Crystal & System & Method & Remark & Activation energy from the adsorbed state [eV] & Energy of the activated complex with the isolated reactants taken as zero [eV] & Backward activation energy from the adsorbed product complex [eV] \\
\hline
α-cristobalite SiO$_2$(101) with a single-silanol density of 4.9 nm⁻² & reaction Ge-O-H* + AlMe3 → Ge-O-AlMe2* + CH4 (next cycle's ligand exchange; following O-H* + GeCl4 → O-GeCl3* + HCl and then O-GeCl3* + H2O → O-GeCl2(OH)* + HCl and then O-GeCl2(OH)* + H2O → O-GeCl(OH)2* + HCl and then O-GeCl(OH)2* + H2O → O-Ge(OH)3* + HCl; the grafted Ge is bonded to one O of the surface), cell area 1.63 nm² & RPBE//r2SCAN+rVV10 & r2SCAN+rVV10 missed its lab check on barriers & 0.53 & 0.21 & 1.54 \\